## A-La₂O₃, H–O defect pair (Hᵢ–Oᵢ), charge 0, spin 1/2, about Cs symmetry, nucleus: La with 7 O at 2.29 to 2.96 Å and 1 H at 2.81 Å, 4.1 Å from the atom with the most spin
DD-PBE0 on HSE06 geometries results
remark: this charge is never the stable one; the isotropic part lacks core polarization
isotropic hyperfine constant a_iso of ¹³⁹La: 66.4 MHz
b(¹³⁹La) (A∥ = a_iso + 2b): 23.8 MHz